| formula | case | functional | remark | result |
|---|---|---|---|---|
| the reaction Ru(Cp)* → Ru(cyclo[CCHCHCHCH])* + H* on Ru(0001) | - | harmonic transition-state theory on rev-vdW-DF2 | this method missed its lab check on barriers; an adsorbate's ring lies on the surface, and has nearly left its metal | log10 of the backward rate constant in s⁻¹ (300 °C, per site at unit coverages) 3.1 |
| splitting of surface-bound NH into hydrogen and nitrogen adatoms on the (211) face of iridium already carrying 9.1 NH per square nanometer | slab area 1.09 × 10⁻¹⁴ cm² per cell | harmonic transition-state theory on r²SCAN+rVV10//rev-vdW-DF2 | the same calculation in rev-vdW-DF2 missed its lab check on clean surfaces' barriers; the layer rearranges into a higher form than its reference, and a lower one may exist; the barrier may be too high, as the path starts above the reactants' lowest state | log10 of the backward rate constant in s⁻¹ (300 °C, per site at unit coverages) 5.5 |
| elementary step HCOOH* → HCO* + OH* on Mo(321) at an Cl precoverage of 7.2 nm⁻² | slab area 1.11 × 10⁻¹⁴ cm² per cell | harmonic transition-state theory on r²SCAN+rVV10//rev-vdW-DF2 | the same calculation in rev-vdW-DF2 missed its lab check on clean surfaces' barriers | log10 of the backward rate constant in s⁻¹ (300 °C, per site at unit coverages) -5.8 |
| the reaction SiHCl3* → SiCl3* + H* on Si-terminated tetragonal WSi2(112) precovered with 12.9 O per nm² | 1.24 nm² cell | harmonic transition-state theory on RPBE//rev-vdW-DF2 | the surface itself rearranges; may include a further rebuilding of the surface | log10 of the backward rate constant in s⁻¹ (300 °C, per site at unit coverages) -0.1; log10 of the reaction probability per collision from the gas (300 °C, if the layer doesn't block it) -19.3 |